Calculated properties

When Sc2SnSe4 (Pnma) is calculated with r2SCAN+rVV10, the calculated band gap is 1.1 eV.

We ran r2SCAN on trigonal CoSi₄ (P-3m1) and found that its volume is 15 Å³ per atom.

When the (001) surface of YPd4Cu6Au2 (Immm) is calculated with r2SCAN, the surface energy is 1.4 J/m².

We ran r2SCAN on orthorhombic PdPt₅ (Cmmm) and found that its magnetic moment is 0.2 μB per atom.